Simulation summary

Formula & Space group & Functional & Remark & Result \\
\hline
Cu2TlAlS4 & I-42m & SCAN & - & computed electronic band gap 0.00 eV \\
Au2In2SeS3 & Cm, #8 & GGA-PBEsol & - & minimum optical phonon frequency ω_min at the Γ point (imaginary modes negative) 40.79 cm-1; mean electronic dielectric constant ε∞ 6.800; isotropically averaged refractive index n(λ → ∞) 2.608 \\
Al4N3P & Pm, #6 & PET-OMat-S (machine-learned potential) & - & minimum optical phonon frequency ω_min at the Γ point (imaginary modes negative) 166.8 cm-1 \\
BiSbTi4O11 & Cm & r²SCAN & doubtful: the cell and its end members may not have kept one structure & mixing energy relative to Bi2Ti4O11 and Sb2Ti4O11 in the C2/m structure -0.645 meV atom⁻¹ \\